{"formula": "4H-silicon carbide", "case": "P_Si–Fᵢ complex", "xc": "hybrid DFT (HSE06)", "total magnetization for charge state q = +2 [μB]": 0, "total magnetization for charge state q = 0 [μB]": 0}